Q: What does r2SCAN meta-GGA give for SrMnCoP2 in P4/nmm (remark: the magnetic order is undecided)?
A: The maximum local moment m_max is 3.54 μB, the saturation magnetization is 0.08 T, the absolute spin polarisation at the Fermi level is 14 % and the E(lowest non-FM order) − E(FM) is -216 meV per magnetic atom.

Task: estimate the r2SCAN+rVV10 result for Na2Se in Cmce.
Answer: total magnetic moment per atom 0.00 Bohr magnetons per atom